Simulation summary

With a dielectric-dependent hybrid+SOC, we obtain for the β-Al₀.₂₅In₀.₅Ga₁.₂₅O₃/β-Al₀.₇₅In₀.₅Ga₀.₇₅O₃ heterojunction (substrate: β-Al₀.₇₅In₀.₅Ga₀.₇₅O₃(−201)) an electron barrier from the first layer into the second of 0.227 eV, a calculated first layer's gap of 4.63 eV and a calculated second layer's gap of 4.96 eV. Calculations on the In₀.₅Al₀.₁₂₅Ga₀.₃₇₅As/In₀.₆₈₇₅Al₀.₃₁₂₅As₀.₁₈₇₅P₀.₈₁₂₅ heterojunction (substrate: InP(001)) with HSE06+SOC yield an electron barrier from the first layer into the second of 0.511 eV, a hole barrier from the first layer into the second of 0.361 eV, a calculated first layer's gap of 0.825 eV and a calculated second layer's gap of 1.70 eV. Calculations on the Sr₀.₅Pb₀.₅Hf₀.₅Sn₀.₅O₃/SrTi₀.₅Hf₀.₅O₃ heterojunction (substrate: Sr₀.₅Pb₀.₅Hf₀.₅Sn₀.₅O₃(001)) with a dielectric-dependent hybrid+SOC (remark: this method failed a lab check: barrier for electrons) yield an electron barrier from the first layer into the second of -0.650 eV. With HSE06+SOC, we obtain for the Cd₀.₈₇₅Zn₀.₁₂₅Se/Zn₀.₃₁₂₅Cd₀.₁₈₇₅Mg₀.₅Se₀.₇₅Te₀.₂₅ heterojunction (substrate: Zn₀.₂₅Cd₀.₇₅Se(001)) an electron barrier from the first layer into the second of 0.828 eV, a hole barrier from the first layer into the second of 0.00347 eV, a calculated first layer's gap of 1.44 eV and a calculated second layer's gap of 2.27 eV. Calculations on the BiScO₃/Y₀.₅La₀.₅LuO₃ heterojunction (substrate: PrScO₃(001)) with a dielectric-dependent hybrid+SOC (remark: this method failed a lab check: barrier for electrons) yield an electron barrier from the first layer into the second of 2.64 eV. Calculations on the Ga₀.₆₂₅In₀.₃₇₅As/In₀.₆₂₅Al₀.₂₅Ga₀.₁₂₅P heterojunction (substrate: In₀.₂₅Ga₀.₇₅As(001)) with HSE06+SOC yield an electron barrier from the first layer into the second of 0.601 eV, a hole barrier from the first layer into the second of 0.630 eV, a calculated first layer's gap of 0.770 eV and a calculated second layer's gap of 2.00 eV. With HSE06+SOC, we obtain for the Si₀.₅₆₂₅Ge₀.₃₄₃₇₅Sn₀.₀₉₃₇₅/Si heterojunction (substrate: Si₀.₇₅Ge₀.₂₅(001)) an electron barrier from the first layer into the second of -0.253 eV, a hole barrier from the first layer into the second of 0.543 eV, a calculated first layer's gap of 0.671 eV and a calculated second layer's gap of 0.961 eV. With HSE06+SOC, we obtain for In0.3125Ga0.6875As0.125Sb0.875/In0.125Al0.875As0.1875Sb0.8125 on GaSb(001) an electron barrier from the first layer into the second of 0.683 eV, a hole barrier from the first layer into the second of 0.469 eV, a calculated first layer's gap of 0.333 eV and a calculated second layer's gap of 1.49 eV. Calculations on the Ga₀.₁₈₇₅In₀.₈₁₂₅As/AlSb₀.₃₁₂₅As₀.₆₈₇₅ heterojunction (substrate: In₀.₆₂₅Al₀.₃₇₅As(001)) with HSE06+SOC yield an electron barrier from the first layer into the second of 0.909 eV, a hole barrier from the first layer into the second of 0.153 eV, a calculated first layer's gap of 0.412 eV and a calculated second layer's gap of 1.47 eV. With HSE06+SOC, we obtain for In0.375Ga0.625As/AlAs0.75Sb0.25 on In0.25Al0.75As(001) an electron barrier from the first layer into the second of 0.609 eV, a hole barrier from the first layer into the second of 0.239 eV, a calculated first layer's gap of 0.764 eV and a calculated second layer's gap of 1.61 eV. With HSE06+SOC, we obtain for the Ge₀.₅Si₀.₅/Ge₀.₃₄₃₇₅Si₀.₆₅₆₂₅ heterojunction (substrate: Si(001)) an electron barrier from the first layer into the second of -0.0650 eV, a hole barrier from the first layer into the second of 0.160 eV, a calculated first layer's gap of 0.781 eV and a calculated second layer's gap of 0.875 eV. Calculations on Si0.90625Sn0.09375/Si0.9375Ge0.0625 on Si(001) with HSE06+SOC yield an electron barrier from the first layer into the second of 0.0461 eV, a hole barrier from the first layer into the second of 0.334 eV, a calculated first layer's gap of 0.693 eV and a calculated second layer's gap of 1.07 eV. Calculations on In0.875Ga0.125As/Al0.375Ga0.625As0.0625Sb0.9375 on InP(001) with HSE06+SOC yield an electron barrier from the first layer into the second of 1.09 eV, a hole barrier from the first layer into the second of -0.552 eV, a calculated first layer's gap of 0.369 eV and a calculated second layer's gap of 0.907 eV. Calculations on the Al₀.₀₆₂₅Ga₀.₉₃₇₅As₀.₅Sb₀.₅/In₀.₄₃₇₅Al₀.₁₈₇₅Ga₀.₃₇₅As₀.₇₅Sb₀.₂₅ heterojunction (substrate: InP(001)) with HSE06+SOC yield an electron barrier from the first layer into the second of -0.296 eV, a hole barrier from the first layer into the second of 0.135 eV, a calculated first layer's gap of 0.824 eV and a calculated second layer's gap of 0.663 eV. With HSE06+SOC, we obtain for the Cd₀.₂₅Mg₀.₇₅S₀.₈₁₂₅Se₀.₁₈₇₅/GaAs heterojunction (substrate: Ge(110)) (remark: this method failed a lab check: barrier for electrons) an electron barrier from the first layer into the second of -0.158 eV. Calculations on the β-Ga₁.₇₅Al₀.₂₅O₃/β-Ga₀.₅Al₁.₅O₃ heterojunction (substrate: β-Al₀.₅Ga₁.₅O₃(001)) with a dielectric-dependent hybrid+SOC yield an electron barrier from the first layer into the second of 1.13 eV, a calculated first layer's gap of 5.35 eV and a calculated second layer's gap of 6.75 eV.